Computed values

Mg6S4TeSe (P3, #143) | PBE (remark: doubtful: it includes the strain energy of another functional's geometry) | formation energy: -1.30 eV atom⁻¹
RuPtCu2Al4 (Cmm2) | r2SCAN+rVV10 (remark: doubtful: it includes the strain energy of another functional's geometry) | formation energy: -0.66 eV atom⁻¹
CsCl-type LiPb | PBEsol | formation energy: -0.31 eV atom⁻¹; vs expt.: formation enthalpy = -61.2 kJ/mol (β-brass type, 298 K)
Au4Pb2As2PSb (Cm, #8) | PET-MAD-S 1.6 (machine-learned potential) | formation energy: 0.02 eV atom⁻¹
hafnium zirconium nitride HfZr3N4 (P-6m2, #187) | PBEsol | formation energy: -1.93 eV atom⁻¹
BiVP2Br2 (Pm, #6), atomically thin sheet, 1-layer | r²SCAN (remark: doubtful: it includes the strain energy of another functional's geometry) | formation energy: -0.29 eV atom⁻¹
GeBiSbSe4 (R3m, #160), atomically thin sheet, 1-layer | rSCAN (remark: doubtful: it includes the strain energy of another functional's geometry) | formation energy: -0.26 eV atom⁻¹
AuCu2 (P-3m1) | LDA | formation energy: 0.06 eV atom⁻¹
lanthanum scandium aluminum oxide La2ScAlO6 (R-3, #148) | PBE (remark: doubtful: it includes the strain energy of another functional's geometry) | formation energy: -3.47 eV atom⁻¹
Bi2Sb4Se6Te3 (C2/m, #12) | PBE+D3(BJ) | formation energy: -0.24 eV atom⁻¹
hafnium cobalt ruthenium boride Hf3CoRu2B3 (Amm2, #38) | PBEsol | formation energy: -0.76 eV atom⁻¹
GeBiSbTe4, atomically thin sheet | SCAN (remark: doubtful: it includes the strain energy of another functional's geometry) | formation energy: -0.07 eV atom⁻¹
Mg3ZnO4 (P4/mmm) | PBEsol | formation energy: -2.42 eV atom⁻¹
Mo2SeTe3 (Pmn21, #31) | vdW-DF-C09 | formation energy: -0.31 eV atom⁻¹
Sn3SiC4 (P-43m, #215) | LDA | formation energy: 0.58 eV atom⁻¹
CaCu4Pt (P-6m2) | revPBE | formation energy: -0.30 eV atom⁻¹
Sr2ZrMnO6 (P4/mmm) | PBE (remark: not the ground state) | formation energy: -2.75 eV atom⁻¹
W5Mo intermetallic (Cmmm, #65) | LDA (remark: doubtful: it includes the strain energy of another functional's geometry) | formation energy: 0.03 eV atom⁻¹
MnCoGe2 (C2/m) | PBEsol | formation energy: -0.23 eV atom⁻¹
InGa3B2P6 (C2, #5) | r²SCAN | formation energy: -0.33 eV atom⁻¹
Ru4Co3 (R-3m) | r²SCAN (remark: doubtful: it includes the strain energy of another functional's geometry) | formation energy: 0.25 eV atom⁻¹
Zr3Si3N8 (Pm) | PBE | formation energy: -1.10 eV atom⁻¹
Cd12Se9TeS2 (Cm, #8) | PBEsol | formation energy: -0.56 eV atom⁻¹
sodium oxide NaO (P-62m, #189) | PBE+D3(BJ) (remark: doubtful: it includes the strain energy of another functional's geometry) | formation energy: -1.15 eV atom⁻¹; vs expt.: formation enthalpy = -504.6 kJ/mol for Na2O2 (298 K)